Calculated properties

Calculations on monoclinic Rb₂PdCd₂Cl₈ (C2/m) with PET-OMat-S (machine-learned potential) yield a ΔH_f of -1.39 eV per atom.
Calculations on rhombohedral Sc₃In₃GaN₇ (R3m) with MS-B86bl yield a calculated VBM–CBM gap of 0.90 eV.
Calculations on tetragonal SrAgSCl (P4/nmm) with MS2 yield a calculated lowest direct bandgap of 1.483 eV.
Calculations on hexagonal Ba₂Mg₂Bi₂O (P6₃/mmc) with r²SCAN yield a cell volume per atom of 29.8 Å^3/atom.
With r²SCAN, we obtain for monoclinic Ba₂CaSnSe₃S (Pm) a mass density of 4.710 g cm⁻³, a mean nearest-neighbor separation of 3.010 Å, a lattice constant a of 7.654 Å, a b of 4.423 Å, a lattice parameter c of 7.758 Å and a lattice parameter β (conventional cell) of 109.5 degrees.
Calculations on trigonal B₂Ga₄As₃Sb₃ (P3m1) with PET-OMat-S+D3(BJ) (machine-learned potential) yield an elastic stiffness c44 of 27.27 GPa, a polycrystalline Poisson's ratio ν (Hill average) of 0.314, a H_V (empirical estimate) of 4.104 GPa, a polycrystalline longitudinal elastic wave velocity v_l of 4.273 km/s, an isotropic aggregate V_S of 2.226 km/s and a Debye characteristic temperature from elastic data of 262.8 K.
Calculations on hexagonal Sr₂NiAuP₂ (P-6m2) with PET-OMat-S (machine-learned potential) yield a ΔH_f of -0.85 eV per atom.
With MACE-MPA-0 (machine-learned potential), we obtain for Ga4NAs2Sb (I-42m) (at 1 GPa) a lowest ω_opt(Γ) (< 0 if imaginary) of 73.78 cm^-1.
With CHGNet 0.3.0 (machine-learned potential), we obtain for monoclinic SnGeSi₆ (Pm) a lowest ω_opt(Γ) (< 0 if imaginary) of 36.55 cm^-1.
Calculations on orthorhombic Zr₄Ta₄Si₃Ge (Amm2) with r²SCAN yield a mass density of 9.434 g cm⁻³, a mean nearest-neighbor separation of 2.754 Å, a lattice constant a of 5.445 Å, a b of 5.445 Å, a lattice parameter c of 14.79 Å and an average bond length from Ge to its 9 closest atoms of 2.790 Å.
With GGA-PBEsol, we obtain for tetragonal AgInSn (I4mm) an elastic stiffness c44 of 2.71 GPa, a Drude ħω_p (rms average over x, y and z) of 8.868 eV, an in-plane Drude plasma frequency of 9.229 eV, a c-axis Drude plasma frequency of 8.098 eV, a ρ × λ (directional average) of 8.134 10⁻¹⁶ Ω m² and a ρλ figure of merit for basal-plane transport of 7.625 10⁻¹⁶ Ω m².
Calculations on Ca2RuZnO6 (I4/m) with HSE06 yield a ΔH_f of -1.81 eV per atom.
With LDA, we obtain for monoclinic Rb₂AgTlI₄ (P2/m) a mean electronic dielectric constant ε_∞ of 4.594, a directionally averaged long-wavelength refractive index of 2.143 and a lowest ω_opt(Γ) (< 0 if imaginary) of 19.06 cm^-1.
Calculations on TiGeSi2O8 (Immm) with SevenNet-l3i5 (machine-learned potential) yield a ΔH_f of -2.41 eV per atom.
Calculations on TiVGe4 (F222) with GGA-PBEsol yield a cell volume per atom of 14.8 Å^3/atom.
With PBEsol+SOC, we obtain for cubic perovskite CsYbCl₃ (Pm-3m) (remark: without LO-TO splitting) a highest-frequency Γ mode without LO–TO splitting of 238 cm^-1.